Computed values

SrSn3I8 (space group R-3m, no. 166)
functional: r²SCAN+rVV10
mn* parallel to the (001) plane: 0.32 m_e
me*[001]: 2.0 m_e

C16H17BrN2O4 (space group P-1, no. 2)
functional: r²SCAN+rVV10
electron effective mass along an axis tilted 7 degrees from [1−1−1]: 5.0 m_e
electron effective mass along an axis tilted 11 degrees from [1−11]: 14 m_e

NiPdAlF6 (space group C2/c, no. 15)
functional: r²SCAN+U
electron effective mass along an axis tilted 21 degrees from [101]: 3.5 m_e

KSmGeSe4 (space group P21, no. 4)
functional: r²SCAN+rVV10
me* along b: 0.49 m_e
electron effective mass along a direction 5° from [100]: 2.1 m_e
electron effective mass at 5° from the normal to the ab plane: 23 m_e